Calculated properties

compound, space group, system, functional, result
Zn2ZrGe2(001), #63, 7.6 Å film, r2SCAN+SOC, calculated band gap 0.00 eV
HfTaNb2S8, #12, "2D sheet, 2 layers", LDA, work function 5.74 eV
ScTiPd2(110), #123, 4.5 Å film, PBEsol, work function 3.75 eV
Pt2Cu(0001), #194, 6.6 Å film, MEAM (force field), surface energy 1.28 J/m2